Calculated properties

tetragonal CaCuMgSi<sub>2</sub> in I-4m2 by PET-MAD-S 1.6 (machine-learned potential) → bulk elastic modulus 66 GPa
rhombohedral Co<sub>3</sub>GaMg<sub>2</sub> in R-3m by DFT-HSE06 (remark: doubtful) → bulk elastic modulus 90 GPa
rhombohedral F<sub>6</sub>MnMo in R-3 by DFT-PBEsol → bulk elastic modulus 15 GPa
tetragonal Al<sub>5</sub>Ti<sub>2</sub>Zr in I4/mmm by EAM (force field) → bulk elastic modulus 75 GPa
tetragonal Al<sub>3</sub>GaIn<sub>2</sub>P<sub>6</sub> in P-4m2 by DFT-PBEsol → bulk elastic modulus 80 GPa
rhombohedral AsCdSeY in R3m by PET-OMat-S (machine-learned potential) → bulk elastic modulus 41 GPa
orthorhombic AsNbPW in Imm2 by PET-OMat-S (machine-learned potential) → bulk elastic modulus 188 GPa
orthorhombic AgB<sub>4</sub>Ba<sub>2</sub>Ir<sub>2</sub>Rh in C222 by DFT-PBEsol → bulk elastic modulus 92 GPa
V6Pd2CuAu in Amm2 by DFT-PBEsol (remark: doubtful: it relaxed to a cell whose proportions differ from the given one's by over 8%) → bulk elastic modulus 198 GPa
ZnRuGa in Pmmm by DFT-HSE06 → bulk elastic modulus 130 GPa
monoclinic NbS<sub>4</sub>Sc in P2/c by DFT-PBEsol → bulk elastic modulus 61 GPa
rhombohedral ordered Sn<sub>0.2</sub>Si<sub>0.3</sub>Ge<sub>0.5</sub> in R3m by GFN1-xTB (tight binding) → bulk elastic modulus 68 GPa
Ti2CoIr2CuGa2 in P-4m2 by MACE-MPA-0 (machine-learned potential) → bulk elastic modulus 197 GPa
ZrNiCu4 in F-43m by PET-OMat-S (machine-learned potential) → bulk elastic modulus 140 GPa
cubic magnesium fluorosilicate in Fm-3m by SevenNet-0 (machine-learned potential) → bulk elastic modulus 88 GPa
tetragonal AgClSSr in P4/nmm by DFT-PBEsol → bulk elastic modulus 48 GPa
tetragonal ordered AlP<sub>0.25</sub>As<sub>0.5</sub>Sb<sub>0.25</sub> in I-4 by DFT-PBEsol → bulk elastic modulus 70 GPa
monoclinic Ag<sub>4</sub>CdCu in C2/m by DFT-HSE06 → bulk elastic modulus 89 GPa
tetragonal Ba<sub>2</sub>HfS<sub>2</sub>Te<sub>2</sub> in I4/mmm by DFT-PBEsol → bulk elastic modulus 51 GPa
tetragonal CHf<sub>3</sub>N<sub>2</sub>Ti in I4mm by DFT-PBEsol → bulk elastic modulus 227 GPa
orthorhombic AsB<sub>3</sub>PSb in Imm2 by DFT-PBEsol → bulk elastic modulus 135 GPa
rhombohedral ordered Hg<sub>0.8</sub>Mg<sub>0.2</sub>S in R3m by PET-MAD-S 1.6 (machine-learned potential) → bulk elastic modulus 55 GPa
tetragonal BIrNi<sub>2</sub>Zn in P4/mmm by DFT-HSE06 → bulk elastic modulus 207 GPa
tetragonal C<sub>6</sub>Mo<sub>5</sub>Zr in P4/mmm by DFT-PBEsol → bulk elastic modulus 332 GPa